Calculated properties

Crystal, Space group, System, Theory, Result
zirconium copper silicide (Zr₃Cu₄Si₄), "Immm, #71", "(121) surface plane, outermost layer Cu, subsurface Si", r2SCAN, "shift of the outer Cu atoms toward the vacuum, relative to the slab midplane -0.15 Å"
silver gallium sulfide (AgGaS₂), "Pna2₁, #33", "(110) surface plane, outermost layer AgS, subsurface Ag", r2SCAN, "shift of the outer S atoms toward the vacuum, relative to the slab midplane 0.19 Å; shift of the outer Ag atoms toward the vacuum, relative to the slab midplane -0.50 Å"
MnP-type FeAs(100), -, "outermost layer a half layer of Fe, subsurface As", r2SCAN, "shift of the outer Fe atoms toward the vacuum, relative to the slab midplane -0.09 Å"
alpha-Hf(0001), -, "outermost layer Hf, subsurface Hf", r2SCAN, "shift of the outer Hf atoms toward the vacuum, relative to the slab midplane -0.10 Å"
Ni₁₆Nb₆Si₇ G phase(100), -, "outermost layer a half layer of Si, subsurface Nb", r2SCAN, "shift of the outer Si atoms toward the vacuum, relative to the slab midplane -0.25 Å"
CaPdPb, P-62m, "(10-10) surface, ending in Ca over Pd", r2SCAN, "shift of the outer Ca atoms toward the vacuum, relative to the slab midplane -0.16 Å"
Sc₃SiS₂(103), "Immm, #71", "outermost layer Sc₃SiS₂, subsurface Sc₃SiS₂", r2SCAN, "shift of the outer Sc atoms toward the vacuum, relative to the slab midplane -0.14 Å; shift of the outer S atoms toward the vacuum, relative to the slab midplane 0.03 Å; shift of the outer Si atoms toward the vacuum, relative to the slab midplane 0.21 Å"
AlB2-type CrB₂(0001), -, "outermost layer a half layer of Cr, subsurface 2 B", r2SCAN, "shift of the outer Cr atoms toward the vacuum, relative to the slab midplane -0.23 Å"
intermetallic FeCoSn₄(100), "I422, #97", "outermost layer 2 Sn, subsurface FeCo", r2SCAN, "shift of the outer Sn atoms toward the vacuum, relative to the slab midplane 0.06 Å"
calcium cobalt fluoride (CaCo₂F₆), "P3̄1m, #162", "(101̄0) surface plane, outermost layer a half layer of CaF₂, subsurface CoF₂", r2SCAN+U, "shift of the outer F atoms toward the vacuum, relative to the slab midplane -0.06 Å; shift of the outer Ca atoms toward the vacuum, relative to the slab midplane -0.49 Å"
BaMg2Ge2, I4/mmm, "(101) surface, ending in half a plane of Ba over Mg", r2SCAN, "shift of the outer Ba atoms toward the vacuum, relative to the slab midplane -0.23 Å"
phenakite-type BeLi₂F₄(213̄1), -, "outermost layer Li, subsurface Li and 3 F", r2SCAN, "shift of the outer Li atoms toward the vacuum, relative to the slab midplane -0.76 Å"
CuBaP₂O₇(011̄), "P1̄, #2", "outermost layer O, subsurface O, Ba and CuPO₂", r2SCAN, "shift of the outer O atoms toward the vacuum, relative to the slab midplane -0.07 Å"
calcium palladium germanide (CaPd₂Ge₂), "I4/mmm, #139", "(001) surface plane, outermost layer a half layer of Ca, subsurface Ge", r2SCAN, "shift of the outer Ca atoms toward the vacuum, relative to the slab midplane -0.43 Å"
intermetallic NbMo₇(101), "P4/mmm, #123", "outermost layer a half layer of NbMo, subsurface 2 Mo", r2SCAN, "shift of the outer Nb atoms toward the vacuum, relative to the slab midplane -0.23 Å; shift of the outer Mo atoms toward the vacuum, relative to the slab midplane -0.32 Å"
AlScCO(101̄0), "P6₃mc, #186", "outermost layer a half layer of Al₂O₂, subsurface ScC", r2SCAN, "shift of the outer Al atoms toward the vacuum, relative to the slab midplane -0.35 Å; shift of the outer O atoms toward the vacuum, relative to the slab midplane -0.09 Å"
gadolinium rhodium silicide (GdRhSi), "Pnma, #62", "(101) surface plane, outermost layer Gd₂Si, subsurface Rh", r2SCAN, "shift of the outer Gd atoms toward the vacuum, relative to the slab midplane 0.00 Å; shift of the outer Si atoms toward the vacuum, relative to the slab midplane -0.12 Å"
hexagonal perovskite Nb₄Ba₅O₁₅(101̄0), -, "outermost layer a half layer of O, subsurface Ba₂NbO₂", r2SCAN, "shift of the outer O atoms toward the vacuum, relative to the slab midplane 0.37 Å"
hexagonal GeO₂(101̄0), -, "outermost layer Ge, subsurface O", r2SCAN, "shift of the outer Ge atoms toward the vacuum, relative to the slab midplane -0.49 Å"
C₁₂H₈N₄S₄Zn(110), "C2/c, #15", "outermost layer H, subsurface S (out of CS), S, C (out of CS), S and C", r2SCAN+rVV10, "shift of the outer H atoms toward the vacuum, relative to the slab midplane -0.15 Å"
barium platinum arsenide (BaPtAs), "P2₁3, #198", "(100) surface plane, outermost layer Pt, subsurface Ba", r2SCAN+rVV10, "shift of the outer Pt atoms toward the vacuum, relative to the slab midplane -0.56 Å"
calcium indium rhodium oxide (Ca₂InRhO₆), "P2₁/c, #14", "(010) surface plane, outermost layer O, subsurface O and Ca", r2SCAN, "shift of the outer O atoms toward the vacuum, relative to the slab midplane -0.27 Å"
FeCo3Ga2, P-3m1, "(10-11) surface, ending in half a plane of Ga over 3 Co", r2SCAN, "shift of the outer Ga atoms toward the vacuum, relative to the slab midplane -0.10 Å"
TbAgAs2, Pnma, "(411) surface, ending in As over As and Tb2Ag2As2", r2SCAN, "shift of the outer As atoms toward the vacuum, relative to the slab midplane 0.14 Å"